DFT results

formula & space group & case & functional & result \\
\hline
RuPd$_{7}$ & Fm$\bar{3}$m, No. 225 & - & HSE06 & average DOS within approximately ±0.4 eV of the Fermi level 1.105 states/eV per atom \\
SrCa$_{2}$ZnN & Pmmm, No. 47 & Na-on-Sr substitution, 1 in 6 & optB88-vdW & average DOS within approximately ±0.4 eV of the Fermi level 0.686 states/eV per atom \\
ZrPd$_{14}$In & P4/mmm, No. 123 & neutral Pd vacancy defect (site 1 of 5), 32-atom cell & PBEsol & average DOS within approximately ±0.4 eV of the Fermi level 1.061 states/eV per atom \\
BaIrRhP$_{2}$ & I$\bar{4}$m2, No. 119 & neutral Ir vacancy defect, 25-atom cell & r²SCAN & average DOS within approximately ±0.4 eV of the Fermi level 0.517 states/eV per atom \\
Y$_{25}$Sb$_{5}$Se$_{18}$Cl$_{2}$ & C2, No. 5 & close pair & PBEsol & average DOS within approximately ±0.4 eV of the Fermi level 0.489 states/eV per atom \\
CaRhBi & Pnma & - & PBEsol & average DOS within approximately ±0.4 eV of the Fermi level 0.601 states/eV per atom; polycrystalline shear modulus in the Voigt-Reuss-Hill approximation 26.49 GPa; Young's modulus (Voigt–Reuss–Hill average) 71.64 GPa; Poisson's ratio (Voigt–Reuss–Hill average) 0.352; longitudinal wave velocity of the polycrystalline aggregate 3.660 km s⁻¹; S-wave velocity of the polycrystalline material 1.750 km s⁻¹ \\
Si2C & I-4m2 & Ga substituting for Si (next to 4 C), 1 in 20 & r2SCAN+SOC & average DOS within approximately ±0.4 eV of the Fermi level 0.138 states/eV per atom \\
Ti2Nb2CN3 & P4/mmm & neutral C-on-N antisite (next to 2 Nb and 4 Ti), 32-atom cell & PBEsol & average DOS within approximately ±0.4 eV of the Fermi level 0.402 states/eV per atom \\
ScZr$_{4}$Se$_{8}$ & R$\bar{3}$m, No. 166 & neutral Se vacancy defect (4-fold site), 26-atom cell & r²SCAN & average DOS within approximately ±0.4 eV of the Fermi level 0.440 states/eV per atom \\
W$_{2}$IrCo & P4/mmm, No. 123 & neutral Ir antisite on the W site, 32-atom cell & r2SCAN+rVV10 & average DOS within approximately ±0.4 eV of the Fermi level 0.524 states/eV per atom \\
W$_{2}$TiMoTe$_{8}$ & P$\bar{6}$m2, No. 187 & neutral Ti antisite on the W site, 36-atom cell & r2SCAN+rVV10 & average DOS within approximately ±0.4 eV of the Fermi level 0.363 states/eV per atom \\
ordered In$_{1.5}$Al$_{1.5}$NAs$_{2}$ & P3m1, No. 156 & Ge-on-As substitution (site 3 of 4), 1 in 12 & LDA & average DOS within approximately ±0.4 eV of the Fermi level 0.132 states/eV per atom \\